With r²SCAN, we obtain for orthorhombic RaAl<sub>3</sub> [Cmcm] (non-spin-polarized) a cell volume per atom of 28 Å^3/atom.

With r2SCAN+rVV10, we obtain for rhombohedral ordered Sc<sub>0.8</sub>In<sub>0.2</sub>N [R-3m] a heat of formation of -1.8 eV/atom.

With r²SCAN, we obtain for monoclinic PbGaF<sub>7</sub> [P2<sub>1</sub>/c] an ε<sub>∞</sub> (r2SCAN) of 2.84.

Calculations on monoclinic SrAu<sub>2</sub>TiO<sub>4</sub> [C2/c] with HSE06 yield a calculated smallest direct gap of 2.76 eV, a calculated band gap in the presence of spin-orbit coupling of 2.44 eV, a density of 8.16 g cm⁻³ and an energy above the convex hull of competing phases of 141 meV/atom.

Calculations on rhombohedral NaYTe<sub>2</sub> [R-3m] with HSE06 yield a calculated energy gap of 1.8 eV.

Calculations on the (0001) face of hexagonal Ni<sub>3</sub>Sn with RPBE yield an adsorption energy of atomic carbon at the GGA-RPBE level of 2.51 eV, an adsorption energy of atomic oxygen at the GGA-RPBE level of 0.71 eV and a ΔE_C* − ΔE_O* (RPBE) of 1.80 eV.

Calculations on triclinic Al<sub>3</sub>H<sub>4</sub>C<sub>2</sub>(PO<sub>4</sub>)<sub>3</sub> [P-1] with HSE06 yield a magnetic moment of 0.0 μB/atom.

With r²SCAN, we obtain for orthorhombic Ti<sub>3</sub>BO [Pmn2<sub>1</sub>] (non-spin-polarized) a cell volume per atom of 11 Å^3/atom.

Calculations on the (100) face of monoclinic Zn<sub>2</sub>GaPN<sub>4</sub> [P2<sub>1</sub>] with r²SCAN yield a surface formation energy of 1.5 J m-2.

Calculations on In2Ga4O9 [P63/mcm] with HSE06 yield a calculated smallest direct gap of 3.50 eV and a calculated band gap in the presence of spin-orbit coupling of 3.37 eV.

Calculations on Ni at the Cu position in enargite-type Cu<sub>3</sub>PS<sub>4</sub> with the study of a defect (r2SCAN, against HSE06's band edges) yield a mid-gap defect formation energy in the most favourable chemical-potential limit of 0.57 eV.

Measurements on PtSn (niggliite, nickeline group, P63/mmc) find a density of 13.18 g/cm³. With r²SCAN, we obtain for NiAs-type PtSn (non-spin-polarized) a density of 12.82 g cm⁻³, a cohesive energy per atom of 5.04 eV/atom and a DOS at E<sub>F</sub> of 0.344 per eV per atom.